Calculated properties

compound & measured & method & formation energy from the elements [eV per atom] \\
\hline
alpha-Ce$_{3}$Al & formation enthalpy -22 kcal/mol, or -0.239 eV/atom (298 K) & BEEF-vdW & -0.20 \\